Simulation summary

CaZnBi2 (P4/nmm) / r2SCAN / D_calc: 7.83 g/cm³ / atomization energy per atom: 2.49 eV/atom / DOS(EF): 0.20 per eV per atom
HgSe4SnTl2 (#121) / derived from a search for surface states (r2SCAN) (remark: may differ on a face or cut of like energy) / semi-local surface gap normalised to the bulk value, Eg,surf/Eg,bulk: 100 %
NbO12P3Sn (#161) / r2SCANh / theoretical minimum direct band gap: 4.56 eV / theoretical Eg^SOC: 4.52 eV / D_calc: 3.40 g/cm³ / E_hull (compound itself excluded from the hull): -8 meV/atom
hafnium germanate (#88) / a search for surface states (r2SCAN) / theoretical band gap narrowing due to unoccupied surface states: 0.27 eV / theoretical intrusion of filled surface bands into the bulk gap: 0.18 eV / theoretical combined extension of occupied and unoccupied surface states into the gap: 0.45 eV
MoSi15C16 (I-43m) / r2SCAN / bulk elastic modulus: 223 GPa
Ag4Ta7(PF6)F42 (P1) / r2SCAN+D4 (remark: the magnetic order is undecided) / highest magnetic moment on any atom: 0.62 μ_B / magnetisation μ0M: 0.05 T
Ag2Au2Zn (#15) / r2SCAN / G: 20 GPa / modulus of elasticity in tension: 57 GPa
Mg2AuInTe4 (I-42m), (102) surface / r2SCAN+rVV10 / specific surface energy: 0.4 J/m^2
O32Pt7S8Zn (#2) / HSE06 / theoretical Eg^SOC: 3.73 eV / D_calc: 5.05 g/cm³ / E_hull (compound itself excluded from the hull): 27 meV/atom
pyrophanite (MnTiO3) (R-3) / r2SCAN+U+rVV10 / highest magnetic moment on any atom: 4.14 μ_B / magnetisation μ0M: 0.00 T / magnetic energy difference ΔE = E_other − EFM (lowest-energy other order): -29 meV per magnetic atom [experimental value: ordered moment 4.55 μB (trigonal, for Mn, 4.2 K)]
α-dibismuth trimolybdenum dodecaoxide, Ag substituting for Bi / r2SCAN, against HSE06's band edges / acceptor CTL w.r.t. VBM: 0.71 eV / ionisation energy of the defect's deepest level with respect to the closer band edge: 1.07 eV
Cu2CdGeSe2S2 (C2) / the study of doping limits (r2SCAN, against HSE06's band edges) / n-type Fermi-level pinning position below the conduction band edge: 0.41 eV / p-type Fermi-level pinning energy above the valence-band maximum: 0.07 eV / max(n-type doping limit below CBM, p-type doping limit above VBM): 0.41 eV
Cu4InMg (#216) / r2SCAN / E_f: -0.1 eV/atom
CuMgVO4 (Cmcm) / HSE06 / theoretical minimum direct band gap: 2.87 eV
α-platinum dioxide (#164), Si substituting for O / r2SCAN+rVV10, against HSE06's band edges / EC − ED: 1.67 eV / acceptor CTL w.r.t. VBM: 1.30 eV / ionisation energy of the defect's deepest level with respect to the closer band edge: 1.30 eV / photon energy ħω_max at the maximum of the defect emission band: 1.48 eV / classical capture barrier: 3.44 eV
ZnZr2 (#139) / RPBE (remark: −0.62 eV on another face) / E_ads(H) from RPBE: -0.83 eV